Simulation summary

r²SCAN+rVV10 predicts that the etch step *La + *OH + HF(g) → *La-F + H2O(g) (HF turning OH into H2O; once the site has reacted with 1 HF) on adsorbate-free hexagonal La2O3(0001) (supercell cross-section 1.20 nm²) has a bond length d_La–F in the product for the bond formed in the reaction of 2.72 Å.
a mean-field microkinetic model on optB88-vdW//rev-vdW-DF2 (worse than guessing on published processes) gives thermal ALD of Pt on Pt(111) from Pt(CH3)3Cp, then (CH3)3CNH2 (doses: 10 Pa for 2 s then 100 Pa for 10 s, with 5 s purges) (remark: this model missed its lab check; the precursor already loosens a ligand as it lands; the model has no sink for the precursor's carbon, so any that stays limits growth; no growth of Pt, with solid C favoured; that may be false, as this functional puts deposition too far uphill) a net per-cycle Pt growth at 100 °C of 0.00 atoms/nm², a net per-cycle Pt growth at 200 °C of 0.00 atoms/nm², a net per-cycle Pt growth at 300 °C of 0.00 atoms/nm² and a net per-cycle Pt growth at 400 °C of 0.00 atoms/nm².
r²SCAN+rVV10 gives the band of the symmetric Ga-Cl stretch of Cl bonded to Ga (mixed with the Si-Ga stretch of Ga bonded to two Cl and Si; motion of the slab's own bonds; one mode per cell) at the reacting site after the step GaCl3(g) → GaCl2* + Cl* (at two bonded surface atoms (bare Si and bare Si)) on (110)-oriented silicon with hydrogen surface termination outside the reaction site (supercell cross-section 1.3 nm²) (remark: the product may have lower forms; less sure, as it couples to atoms that were held) a relative weight of the specified vibration in the band of 45 %.
HSE06 gives a V_O–2F complex near the GeO2/Ge(001) interface (at a depth of 0.4 Å in amorphous GeO2 from interface 1) (remark: one site in one model) a total spin moment in charge state 0 of 0.00 Bohr magnetons.
PBEsol gives P_Si at the coincidence-site interface between C54 TiSi2(001) and bcc-Ta(110) (one solute atom every 1.18 nm², tantalum strained 1.6% and 0.2% to fit a 6:15 ratio of surface cells at 10.7° rotation, in the setting with a shortest and c longest) (remark: not checked against measurements; an idealized interface, with no sites tried inside the Ta) a lowest segregation energy, referenced to a substitutional site in bulk TiSi2 (negative values favour segregation) of -0.14 eV.
HSE06 on r²SCAN+rVV10 geometries predicts that the P21/c monoclinic phase of ZrO2 with Tm dopants at 12.5% of cation sites and charge-neutralizing O vacancies at 3.12% of sites (relaxed lattice parameters and positions (zero stress), one Zr28Tm4O62 SQS, no configurational averaging) (remark: not checked against measurements; 4f levels left out) has a highest occupied level relative to that of the polar Pca2_1 phase, aligned at the anions of -0.09 eV and a lowest unoccupied level relative to that of the polar Pca21 phase, aligned at the anions of -0.01 eV.
r²SCAN ΔSCF on r²SCAN+rVV10 geometries gives a surface O atom (bonded to 2 H and Hf; accepting an H bond from O, donating an H bond to N, donating an H bond to O; 0.3 Å below the adsorbate-free surface's top heavy atom) beside reacted Hf(NMe2)4 (split into C6H19HfN3 (with H from the slab, on Hf and O) and C2H7N (with H from the slab, with no bond to the surface)) on hydroxylated monoclinic HfO2(-111), with 2.3 terminal OH, 2.3 bridging OH and 2.3 H2O per nm² (coverage 0.76 per nm²) (remark: its lab check passed, but had no case like this; other products may be lower) a binding energy Eb of the oxygen 1s level with respect to the vacuum level of the surface without adsorbates (calibrated to one measured line) of 537.49 eV, an O 1s core-level shift with respect to the substrate line of 2.75 eV, an O 1s BE shift from the substrate line (initial-state part only) of 1.54 eV and a screening component of the substrate-referenced oxygen 1s binding-energy shift of 1.21 eV.
r2SCAN gives a Zn atom (bonded to 4 O; 2.89 Å from the defect) at an O vacancy (charge +2; the missing O was bonded to 1 In, 1 Ga and 2 Zn; nearest metals Ga at 2.2 Å, Zn at 2.2 Å, Zn at 2.3 Å, In at 2.5 Å and Zn at 2.9 Å) in amorphous oxide with a metal composition of In:Ga:Zn = 1:3:6 (remark: such values missed their lab check; a learned potential made the glass) a ⁶⁷Zn C_Q of -22.4 MHz and a quadrupole asymmetry parameter η of 0.38.